DFT results

Within r2SCAN+SOC, Si substituting for O (site 1 of 3) in Ta2O5 (Pmmn) (10% Si) (remark: doubtful: the moment doesn't fit the electron count, so bands are partly filled on this k-mesh) is found to have a net spin magnetic moment per cell of 0.847 μB, a highest spin magnetic moment among all atomic sites of 0.201 μB and a magnitude of the largest atomic orbital magnetic moment of 0.015 μB.